DFT results

At the HSE06-D3(BJ)//r²SCAN+rVV10 level, the etch step H(g) → H (on its neighbour O), with none of the surface's bonds parted, though O-Si is stretched to 2.3 Å (the first reaction of H• near the Si-O back bond of (*O)2(*S)SiF; S in place of one of the site's O neighbours) on hydroxylated α-cristobalite SiO$_2$(101) surface with a single-silanol density of 4.9 OH/nm² (1.63 nm² slab cell) (remark: not checked against measurements) shows an adsorption energy of the reactant in the initial state, negative when bound of -0.04 eV and a reaction energy ΔE$_r$ from the isolated reactants to the product of 0.82 eV.
According to HSE06-D3(BJ)//r²SCAN+rVV10, the etch step (*Ge)2(*SiH)Ge• + NF3(g) → (*Ge)2(*SiH)GeF + NF2(g) (the dangling bond taking F from NF3) on Si$_{0.5}$Ge$_{0.5}$(100)-2×1 with one H saturating the dangling bond of each dimer atom (A$_{cell}$ = 1.22 nm²) (remark: not checked against measurements; one random arrangement of the alloy) has an energy of adsorption before reaction (negative = favourable) of -0.14 eV, an energy of reaction for infinitely separated reactants and products of -2.27 eV, a reaction energy from separated reactants to adsorbed products of -2.40 eV and an energy required to desorb the volatile reaction product of 0.13 eV.
At the r²SCAN+rVV10 level, the reaction GeCl2(g) + H* → GeHCl2* (insertion in a surface bond) at a surface Ge atom on (2×1) phase of H-covered Ge(001) (in-plane supercell area 2.56 nm²) (remark: not checked against measurements) shows a ΔE$_{ads}$ before reaction (negative if bound) of -0.74 eV and an overall reaction energy, from the separated reactants to the product of -1.17 eV.
At the RPBE//r²SCAN+rVV10 level, the ligand transfer F* + SiBr4 → Br* + SiFBr3, which hands Br to a top Zr atom (originally bonded to 6 F) on β-ZrF4(100) (1.54 nm² cell) (remark: not checked against measurements) shows an adsorption energy of the reactant in the initial state, negative when bound of 0.70 eV, a reaction energy from the separated reactants to the adsorbed products, before desorption of 0.72 eV and a net reaction energy including product desorption, relative to the separated reactants, for the lowest-energy surface form found of -0.04 eV.
According to rev-vdW-DF2//r²SCAN+rVV10, the ligand transfer O* + COCl2 → O-COCl* + Cl*, which hands Cl to a top Mg atom (originally bonded to 5 O) on bare MgO(100) (1.41 nm² cell) (remark: not checked against measurements) has an adsorption energy of the reactant in the initial state, negative when bound of -0.37 eV and a reaction energy ΔE$_r$ from the isolated reactants to the product of -1.22 eV.
According to ωB97M-V//r²SCAN+rVV10, the reaction OH* + phenol → OPh* + H2O (surface group's replacement) on OH-covered bixbyite In$_2$O$_3$(111), bridging OH site density 3.4 per nm² (in-plane supercell area 1.78 nm²) (remark: not checked against measurements) has a ΔE$_{ads}$ before reaction (negative if bound) of -1.56 eV and an energy of reaction from isolated reactants to isolated products, at the best site identified of -0.80 eV.
At the RPBE//r²SCAN+rVV10 level, the etch step (*N)2Si(OH)2 + HF(g) → (*N)SiF(OH)2 + *NH (HF breaking the Si-N back bond; once the site has reacted with 1 H2O; the site also has a dative bond to *NH2) on β-Si$_3$N$_4$(0001) with 6.0 × 10¹⁴ NH$_2$/cm² and 6.0 × 10¹⁴ NH/cm² (A$_{cell}$ = 1.50 nm²) (remark: not checked against measurements) shows an energy of adsorption before reaction (negative = favourable) of -0.54 eV.
According to HSE06-D3(BJ)//r²SCAN+rVV10, the reaction N-H* + AlHMe2 → N-AlMe2* + H2 (first ligand exchange) on AlN(10-10), with one NH2 on each top Al and one H on each top N (0.93 nm² cell) (remark: not checked against measurements) has a ΔE$_{ads}$ before reaction (negative if bound) of -1.81 eV, an E$_{rxn}$ (separated products vs. separated reactants) of -2.09 eV, an energy of reaction from isolated reactants to isolated products, at the best site identified of -2.44 eV and a reaction energy from separated reactants to adsorbed products, before desorption of -0.97 eV.
According to r²SCAN+rVV10, the etch step CF3I(g) → CF3 (on 1 Al and 1 O) + I (on 2 Al) (CF3I breaking its C-I bond) on bare α-Al2O3(1-102) (1.22 nm² cell) (remark: not checked against measurements) has an energy of adsorption before reaction (negative = favourable) of -0.76 eV and an energy of the product state with respect to the non-interacting reactants of -2.03 eV.
At the r²SCAN+rVV10 level, the reaction O-H* + Si2Cl6 → O-Si(SiCl3)Cl2* + HCl (first ligand exchange; SiCl3 = trichlorosilyl) on hydroxylated monoclinic ZrO$_2$ ($\bar{1}$11) with a bridging OH density of 4.5 nm⁻² (A$_{cell}$ = 1.33 nm²) (remark: not checked against measurements; includes a rearrangement of the surface) shows a pre-reaction adsorption energy (negative = energetically favorable) of -2.51 eV.
According to rev-vdW-DF2//r²SCAN+rVV10, the etch step Cl2(g) → Cl (on 1 Ge) + Cl (on 1 O) (Cl2 breaking its Cl-Cl bond) on clean rutile-type GeO$_2$(110) (A$_{cell}$ = 1.07 nm²) (remark: not checked against measurements; sensitive to the slab's thickness) has an energy of adsorption before reaction (negative = favourable) of -0.53 eV and an energy of the product state with respect to the non-interacting reactants of -0.53 eV.
According to RPBE//r²SCAN+rVV10, the etch step Cl2(g) → Cl (held as an anion, near the surface but with no covalent bond to it) + Cl (on the site's neighbour Si and the site's own Si), with the surface's Si-Si (the named bond) parted (the first reaction of Cl2 near the Si-Si back bond of (*Ge)(*Si)SiCl2; once the site has reacted with 1 Cl2; Ge in place of one of the site's Si neighbours) on Si(100)-(2×1), with one Cl on each dimer atom (1.18 nm² cell) (remark: not checked against measurements; includes the strain of a crowded layer) has an energy of adsorption before reaction (negative = favourable) of 0.14 eV and an energy of the product state with respect to the non-interacting reactants of 1.35 eV.
At the rev-vdW-DF2//r²SCAN+rVV10 level, the reaction H(g) + SiH2Cl* → SiH2* + HCl(g) (abstraction by a radical) at a surface C atom at a step's edge on otherwise hydrogen-terminated 4H-SiC(0001) surface with steps one bilayer high (with an H-terminated C neighbour, 2.62 nm² supercell) (remark: not checked against measurements) shows a ΔE$_{ads}$ before reaction (negative if bound) of -0.18 eV, an E$_{rxn}$ (separated products vs. separated reactants) of -0.14 eV, a reaction energy from separated reactants to adsorbed products, before desorption of -0.23 eV and an E$_{des}$ (product) of 0.08 eV.
According to r²SCAN+rVV10, the reaction AsH3(g) → AsH2* + H* (dissociative adsorption; AsH2 goes to the Ga atom and H to the Sb atom) at two bonded surface atoms (bare Ga and bare Sb) on clean GaAs(110) (1.35 nm² cell) (remark: not checked against measurements) has a ΔE$_{ads}$ before reaction (negative if bound) of -0.67 eV, an overall reaction energy, from the separated reactants to the product of -0.10 eV and a reaction energy at the most stable site found, from separated reactants to product of -0.61 eV.
At the ωB97M-V//r²SCAN+rVV10 level, the reaction Zn(C2H5)2(g) → ZnC2H5* + C2H5* (dissociative adsorption; ZnC2H5 goes to the As atom and C2H5 to the Ga atom) at two bonded surface atoms (bare Ga and bare As) on clean GaAs(110) (1.35 nm² cell) (remark: not checked against measurements) shows a ΔE$_{ads}$ before reaction (negative if bound) of -0.98 eV and an overall reaction energy, from the separated reactants to the product of -1.63 eV.
According to rev-vdW-DF2//r²SCAN+rVV10, the ligand transfer F* + BCl3 → Cl* + BFCl2, which hands Cl to a top La atom (originally bonded to 9 F; already with 1 Cl in place of as many F) on (0001)-oriented LaF$_3$ surface (1.33 nm² slab cell) (remark: not checked against measurements) has an adsorption energy of the reactant in the initial state, negative when bound of -1.03 eV.
According to r²SCAN+rVV10, the reaction Ga(C2H5)3(g) + NH2* → NH(Ga(C2H5)2)* + C2H6(g) (exchange with a surface group; the two bonds swap partners) at a surface In atom on otherwise bare InN(10$\bar{1}$0) (with an H-terminated N neighbour, 1.61 nm² supercell) (remark: not checked against measurements; the surface rearranged as it relaxed) has a ΔE$_{ads}$ before reaction (negative if bound) of -1.82 eV.
At the rev-vdW-DF2//r²SCAN+rVV10 level, the reaction N2H4 → NH2* + NH2* (dissociative adsorption) on clean gold (111) surface (in-plane supercell area 1.16 nm²) (remark: not checked against measurements) shows a ΔE$_{ads}$ before reaction (negative if bound) of -0.74 eV, an overall reaction energy, from the separated reactants to the product of 0.69 eV and a reaction energy at the most stable site found, from separated reactants to product of -0.26 eV.
At the r²SCAN+rVV10 level, the reaction NH3 → NH2* + H* (dissociative adsorption) on bare (010) surface of β-Ga$_2$O$_3$ (in-plane supercell area 1.37 nm²) (remark: not checked against measurements) shows a ΔE$_{ads}$ before reaction (negative if bound) of -2.01 eV, an overall reaction energy, from the separated reactants to the product of -2.55 eV and a reaction energy at the most stable site found, from separated reactants to product of -2.86 eV.
According to rev-vdW-DF2//r²SCAN+rVV10, the reaction O-H* + SnMe4 → O-SnMe3* + CH4 (first ligand exchange) on hydroxylated rutile SnO$_2$(110) (4.7 terminal OH nm⁻², 4.7 bridging OH nm⁻²) (in-plane supercell area 1.29 nm²) (remark: not checked against measurements; sensitive to the slab's thickness) has a ΔE$_{ads}$ before reaction (negative if bound) of -0.38 eV, an E$_{rxn}$ (separated products vs. separated reactants) of -0.91 eV, a reaction energy from separated reactants to adsorbed products, before desorption of -1.08 eV and an E$_{des}$ (product) of 0.17 eV.
According to r²SCAN+rVV10, the ligand transfer Cl* + Si(CH3)3(NMe2) → NMe2* + SiCl(CH3)3, which hands NMe2 to a top Cu atom (originally bonded to 3 Cl) on CuCl(110) (1.60 nm² cell) (remark: not checked against measurements; the whole slab distorted, so it may not be the real surface) has an adsorption energy of the reactant in the initial state, negative when bound of -0.99 eV, a reaction energy from the separated reactants to the adsorbed products, before desorption of 0.28 eV and a net reaction energy including product desorption, relative to the separated reactants, for the lowest-energy surface form found of 0.16 eV.
According to r²SCAN+rVV10, the etch step *HfF + HF(g) → *HfF-F + H (on 1 O), where F is shared with Hf (HF splitting its H-F bond; once the site has reacted with 1 HF) on clean ($\bar{1}$11) facet of m-HfO$_2$ (1.31 nm² slab cell) (remark: not checked against measurements) has an adsorption energy of the reactant in the initial state, negative when bound of -1.29 eV and a reaction energy ΔE$_r$ from the isolated reactants to the product of -1.54 eV.